DFT results

| formula | symmetry | case | functional | result | lab value |
|---|---|---|---|---|---|
| HfZrCN | Pmn2_1 | - | PBE | cell parameter a 3.221 angstrom; unit-cell parameter b 5.535 angstrom; unit cell dimension c 5.572 angstrom; volumetric mass density 9.888 g/cm³; mean NN distance 2.296 angstrom; closest atom–atom distance 2.287 angstrom | - |
| Fe2CoNi2 | Cm | Mn_Fe (next to 2 Co, 4 Fe and 6 Ni), 7.14% Mn substitution | PBE | cell parameter a 8.366 angstrom; unit-cell parameter b 2.509 angstrom; unit cell dimension c 6.200 angstrom; average nearest-neighbor distance at the 12-coordinate dopant site 2.551 angstrom; per-atom volume change ΔV/V_0 0.304 % | - |
| GeSi2C2Sn | P3m1 | B_Ge, substituted fraction x = 1/4 | PBEsol | cell parameter a 3.431 angstrom; unit cell dimension c 8.615 angstrom; average nearest-neighbor distance at the 3-coordinate dopant site 1.961 angstrom; per-atom volume change ΔV/V_0 -4.606 % | - |
| BiSbTe2 | P3m1 | Mo substituting for Sb (site 3 of 3), 1 in 9 | PBE+D3(BJ) | cell parameter a 4.330 angstrom; unit cell dimension c 23.39 angstrom; average nearest-neighbor distance at the 3-coordinate dopant site 2.784 angstrom; per-atom volume change ΔV/V_0 -2.002 % | - |
| Pb5SeTe4 | Fmmm | Ag_Pb (next to 4 Se and 2 Te), substituted fraction x = 1/15 | PBE | cell parameter a 6.428 angstrom; unit-cell parameter b 6.572 angstrom; unit cell dimension c 32.35 angstrom; average nearest-neighbor distance at the 6-coordinate dopant site 3.150 angstrom; per-atom volume change ΔV/V_0 -0.536 % | - |
| Sb4Se3Te3 | C2/m | - | PBEsol | cell parameter a 20.00 angstrom; unit-cell parameter b 4.139 angstrom; unit cell dimension c 7.121 angstrom; volumetric mass density 6.264 g/cm³; mean NN distance 2.872 angstrom; β (conventional cell) 95.65 deg | - |
| Mg2ZrO4 | Imma | La_Zr, substituted fraction x = 1/4 | PBEsol | cell parameter a 6.122 angstrom; unit-cell parameter b 6.474 angstrom; unit cell dimension c 8.629 angstrom; average nearest-neighbor distance at the 6-coordinate dopant site 2.304 angstrom; per-atom volume change ΔV/V_0 3.642 % | - |
| TiNbRu2 | Fm-3m | Fe substituting for Ru, 1 in 16 | PBE | cell parameter a 6.247 angstrom; average nearest-neighbor distance at the 8-coordinate dopant site 2.656 angstrom; per-atom volume change ΔV/V_0 -0.409 % | - |
| CsCl-type NiAl | - | - | PBEsol | cell parameter a 2.862 angstrom; volumetric mass density 6.069 g/cm³; mean NN distance 2.478 angstrom; average distance from Al to its 8 nearest neighbors 2.478 angstrom | a = 2.881 Å (B2), density = 5850 kg/m³ |
| Cs2ZrI6 | Fm-3m | Sb_Zr, substituted fraction x = 1/4 | r2SCAN | cell parameter a 11.84 angstrom; average nearest-neighbor distance at the 6-coordinate dopant site 2.937 angstrom; per-atom volume change ΔV/V_0 0.344 % | - |
| TiZrCN | P4mm | B_C (next to 5 Ti and 1 Zr), substituted fraction x = 1/8 | r2SCAN | cell parameter a 3.186 angstrom; unit cell dimension c 8.998 angstrom; average nearest-neighbor distance at the 6-coordinate dopant site 2.241 angstrom; per-atom volume change ΔV/V_0 0.658 % | - |
| HfSnS4 | Imma | - | PBE | cell parameter a 7.334 angstrom; unit-cell parameter b 7.428 angstrom; unit cell dimension c 10.61 angstrom | - |
| TaSi2 | P3_112 | Ni_Si, substituted fraction x = 1/18 | PBEsol | cell parameter a 4.755 angstrom; unit cell dimension c 6.576 angstrom; average nearest-neighbor distance at the 14-coordinate dopant site 2.802 angstrom; per-atom volume change ΔV/V_0 -0.119 % | - |
| In3Al2GaN6 | Cm | As_N (site 4 of 4), substituted fraction x = 1/24 | PBEsol | cell parameter a 5.795 angstrom; unit-cell parameter b 10.03 angstrom; unit cell dimension c 5.873 angstrom; average nearest-neighbor distance at the 4-coordinate dopant site 2.379 angstrom; per-atom volume change ΔV/V_0 2.981 % | - |
| AgCuS2 | P21/c | - | PBE | cell parameter a 5.710 angstrom; unit-cell parameter b 4.599 angstrom; unit cell dimension c 6.073 angstrom; volumetric mass density 5.035 g/cm³; mean NN distance 2.314 angstrom; β (conventional cell) 103.1 deg | - |
| BiSbSeTe2 | R3m | P substituting for Se, 1 in 7 | PBE+D3(BJ) | cell parameter a 4.216 angstrom; unit cell dimension c 29.52 angstrom; average nearest-neighbor distance at the 6-coordinate dopant site 2.904 angstrom; per-atom volume change ΔV/V_0 -1.312 % | - |